We ran r2SCAN+rVV10 on tetrakis(dimethylamido)hafnium adsorbed on a full inhibitor layer of acetone (bound by acetone → C3H5O* + ½ H2; 4.7 per nm²), less one molecule per cell, on bare W(110) slab (lateral cell area: 1.48 nm²) and found that its shortest distance from the molecule's H to the surface's W is 2.73 Å, its height of the precursor's Hf above the undisturbed layer's top heavy atom is 2.8 Å and its net Bader charge of the adsorbed molecule is -0.01 e.